According to r2SCAN meta-GGA, an O atom (neighbours Ga at 1.84 Å (which has 4 O), In at 2.09 Å (5 O), In at 2.10 Å (4 O)) in low-density amorphous InGaZnO4 (5.53 g/cm³) (quenched structure 3, no defects) (remark: not checked against measurements; a learned potential made the glass) has a ΔEB(O 1s, initial state) with respect to the pristine-film O average of 0.42 eV.
At the r2SCAN meta-GGA level, an O atom (of a hydroxyl; neighbours In at 2.16 Å (which has 5 O), In at 2.18 Å (5 O); H at 0.982 Å; 0.98 Å from the defect) at an O vacancy holding two H (charge +2; as one H on metal and a hydroxyl; the missing O was bonded to 3 In and 1 Ga; nearest metals In at 2.2 Å, In at 2.2 Å, In at 2.3 Å, Ga at 2.4 Å and In at 3.1 Å) in a-In–Ga–Zn–O with cation ratio In:Ga:Zn = 4:1:1 (remark: not checked against measurements; a learned potential made the glass; without the cell's charged background, about 0.2 eV higher per unit of positive charge; with the core hole its sign may differ) shows a ΔEB(O 1s, initial state) with respect to the pristine-film O average of 0.77 eV and an O 1s binding energy shift in the initial-state approximation, relative to the same atom without the defect of 1.05 eV.
At the r2SCAN meta-GGA level, an O atom (bonded to 3 In; 2.84 Å from the defect) at an O vacancy holding one H (charge +1; as H on metal; the missing O was bonded to 3 In and 1 Zn; nearest metals Zn at 1.9 Å, In at 2.2 Å, In at 2.4 Å, In at 2.6 Å and In at 3.5 Å) in a-In–Ga–Zn–O with cation ratio In:Ga:Zn = 2:1:1 (remark: not checked against measurements; a learned potential made the glass; without the cell's charged background, about 0.2 eV higher per unit of positive charge; with the core hole its sign may differ) shows a ΔEB(O 1s, initial state) with respect to the pristine-film O average of -0.44 eV and an O 1s binding energy shift in the initial-state approximation, relative to the same atom without the defect of 0.13 eV.
At the r2SCAN meta-GGA level, an O atom (bonded to 2 In and 2 Zn; 3.67 Å from the defect) at interstitial H (charge +1; as a hydroxyl; nearest metals Zn at 2.3 Å, In at 2.6 Å, In at 2.8 Å, In at 2.9 Å and Zn at 3.2 Å) in amorphous InZnO_x (In/Zn = 1/2) (remark: not checked against measurements; a learned potential made the glass; without the cell's charged background, about 0.2 eV higher per unit of positive charge; with the core hole its sign may differ) shows a ΔEB(O 1s, initial state) with respect to the pristine-film O average of 0.37 eV and an O 1s binding energy shift in the initial-state approximation, relative to the same atom without the defect of 0.03 eV.